First-principles data

Sn<sub>3</sub>WSe<sub>3</sub>Te<sub>5</sub> in P3m1 by DFT-PBE → calculated E<sub>g</sub> 0.00 eV
L21 InNi<sub>2</sub>Ti by DFT-PBEsol → calculated E<sub>g</sub> 0.00 eV
WS<sub>2</sub>, two-dimensional (2D) nanosheet by DFT-PBE → lowest zone-centre optic mode frequency (negative when imaginary) 287.1 cm-1
Si<sub>7</sub>C<sub>3</sub>Ge<sub>4</sub> in R3m, -3% biaxial strain in the (0001) plane by DFT-PBE → volume per atom 15.8 Å^3/atom
Pt<sub>2</sub>IrCr<sub>9</sub>Sc<sub>2</sub> in Cmcm by DFT-PBE → volume per atom 14.4 Å^3/atom
SnTiMg<sub>2</sub>O<sub>6</sub> in R3, -1.2% biaxial strain in the (10-10) plane by PET-MAD-S 1.6 (machine-learned potential) → volume per atom 10.6 Å^3/atom
MgO, -0.75% uniaxial strain along [110] by PBE+D3(BJ) → effective mass of electrons 0.35 m_0
Ge<sub>3</sub>Si in P-6m2, +1% uniaxial strain along [0001] by PET-OMAD-S (machine-learned potential) → energy relative to the unstrained structure 0.990 meV atom⁻¹, tension-positive uniaxial stress 1.385 GPa